Simulation summary

| compound | case | theory | remark | result |
|---|---|---|---|---|
| isolated slab with 6 metal-atom layers built from bulk ferroelectric Pca21 ZrO2 in the (001) orientation | polar axis c, 1×2 cell, with 2 × (OH⁻ added on the positive face and H⁺ added on the negative face), doped with 1 Y for Zr and 1 interstitial H per 53 Å² cell, dopants in the outermost cation layer at the polarization's positive face | r2SCAN on r2SCAN+rVV10 geometries | not checked against measurements; includes a lasting rearrangement of the host | solution energy (taking up bixbyite Y2O3 and H2O and giving off monoclinic ZrO2) -1.082 eV per Y |
| free-standing (-111) slab of monoclinic (P21/c) HfO2 with 6 cation layers | 2×1 cell, bare, doped with 2 Y for Hf and 1 O vacancy per 87 Å² cell, dopants in the second cation layer | r2SCAN+rVV10 | not checked against measurements; includes a move of the O vacancy to the surface | solution energy (taking up bixbyite Y2O3 and giving off monoclinic HfO2) 0.554 eV per Y; change on doping in the vacuum-level step (face near the dopants minus far face) -0.34 eV |
| unsupported 6-cation-layer Hf0.5Zr0.5O2 (101) slab cleaved from the tetragonal P42/nmc phase | indexed on a 3.6 × 3.6 × 5.2 Å cell, Hf and Zr in alternate planes, 1×2 cell, bare, doped with 2 Y for Hf and 1 O vacancy per 90 Å² cell, dopants in the second cation layer at the face with the lower vacuum level before doping | r2SCAN+rVV10 | not checked against measurements | solution energy (taking up bixbyite Y2O3 and giving off monoclinic HfO2) -0.685 eV per Y; change on doping in the vacuum-level step (face with the higher vacuum level before doping minus face with the lower vacuum level before doping) 0.31 eV |